r2SCAN predicts that HfZrPt4Zn2 (P4/mmm) has a zz component of the Hf electric-field-gradient tensor in its principal axis system of -4.26 ×10²¹ V/m², a magnitude of e²qQ/h at the Hf site of 347 MHz and a highest zero-field quadrupole resonance frequency of the Hf nuclei of 74.3 MHz.

HSE06 with spin–orbit coupling predicts that holes in CsB3H8 (Cmcm) has a 300 K Seebeck coefficient when doped to 1e+18 carriers per cubic centimeter of 771 uV/K, a 300 K Seebeck coefficient when doped to 1e+19 carriers per cubic centimeter of 573 uV/K, a 300 K Seebeck coefficient when doped to 1e+20 carriers per cubic centimeter of 375 uV/K and a 300 K Seebeck coefficient when doped to 1e+21 carriers per cubic centimeter of 179 uV/K.

r2SCAN predicts that ZnInGaSeS3 (P1, #1) has a 1D u_rms(Zn) at 298 K of 0.112 Å, a 1D u_rms(In) at 298 K of 0.105 Å, a 1D u_rms(Ga) at 298 K of 0.104 Å, a 1D u_rms(Se) at 298 K of 0.103 Å and a 1D u_rms(S) at 298 K of 0.105 Å.

HSE06 with spin–orbit coupling gives electrons in Sr2Ca2Bi2S (I4/mmm, #139) a (PF/τ)_max (600 K) of 14 ×10¹⁰ W/(m K² s) and a (PF/τ)_max (900 K) of 28 ×10¹⁰ W/(m K² s).

r2SCAN predicts that YPtAu (Cmcm) has a zz component of the Pt electric-field-gradient tensor in its principal axis system of 27.0 ×10²¹ V/m², an EFG asymmetry (Pt) of 0.99, a zz component of the Au electric-field-gradient tensor in its principal axis system of -17.7 ×10²¹ V/m² and an EFG asymmetry (Au) of 0.05.

r2SCAN gives Ti2Mn3Si (P6_3/mmc, #194) a paramagnetic Curie temperature θp of -412 K.

r2SCAN with spin–orbit coupling gives Sc4Mg3Fe (P4/mmm, #123) a magneto-crystalline anisotropy energy density K_MCA of 0.013 MJ/m³ and a MCA energy of 0.014 meV per magnetic atom.

r2SCAN gives Sc2IrAl8 (P4/mmm, #123) a zz component of the Ir electric-field-gradient tensor in its principal axis system of 6.30 ×10²¹ V/m² and an EFG asymmetry (Ir) of 0.00.

r2SCAN gives Rb3Sr3IrO8 (R-3m, #166) a zz component of the Ir electric-field-gradient tensor in its principal axis system of -1.57 ×10²¹ V/m², an EFG asymmetry (Ir) of 0.00, a magnitude of e²qQ/h at the Ir site of 30.9 MHz and a highest zero-field quadrupole resonance frequency of the Ir nuclei of 15.4 MHz.

r2SCAN+rVV10 with HSE06 band edges predicts that FeSe2 (101)/monoclinic Al2O3 (100) has a valence band offset ΔEv (positive if lower in the substrate) of 2.25 eV and a conduction band offset ΔEc (positive if lower in the substrate) of -2.84 eV.

r2SCAN with spin–orbit coupling gives Sb4SiTe7 (P-3m1, #164) (remark: The undoped crystal's own electrons and holes change the coefficient by 10 μV/K or more up to 10¹⁸ per cm³ at 300 K, up to 10¹⁹ at 600 K and up to 10²⁰ at 900 K, and the second set's often at heavier doping and lower temperature too. Those values hang on the gap, and on giving electrons and holes the same relaxation time. r2SCAN usually makes a gap too narrow. HSE06 gives these bands a gap of 0.08 eV) a S (undoped, τ ∝ 1/DOS, 300 K) of 35 uV/K, a S (undoped, τ ∝ 1/DOS, 600 K) of 21 uV/K and a S (undoped, τ ∝ 1/DOS, 900 K) of 15 uV/K.

r2SCAN predicts that BaAu2GaAl (I-4m2, #119) has a zz component of the Au electric-field-gradient tensor in its principal axis system of 6.66 ×10²¹ V/m² and an EFG asymmetry (Au) of 0.02.

r2SCAN gives La8PtAg2 (C2/m, #12) a zz component of the Pt electric-field-gradient tensor in its principal axis system of 5.37 ×10²¹ V/m² and an EFG asymmetry (Pt) of 0.91.

r2SCAN+rVV10 gives FrNaHgTe2 (Cmme, #67) a zz component of the Hg electric-field-gradient tensor in its principal axis system of -65.8 ×10²¹ V/m², an EFG asymmetry (Hg) of 0.07, a magnitude of e²qQ/h at the Hg site of 616 MHz and a highest zero-field quadrupole resonance frequency of the Hg nuclei of 308 MHz.

r2SCAN with spin–orbit coupling predicts that Mn3GeC (I4/mcm) has a magneto-crystalline anisotropy energy density K_MCA of -0.11 MJ/m³ and a MCA energy of -0.013 meV per magnetic atom.

r2SCAN+rVV10 predicts that Cs3Bi3NpSe8 (R-3m) has a mean net atomic charge of Cs from Bader analysis of 0.79 e, a mean net atomic charge of Bi from Bader analysis of 1.20 e, a mean net atomic charge of Np from Bader analysis of 1.90 e and a mean net atomic charge of Se from Bader analysis of -0.98 e.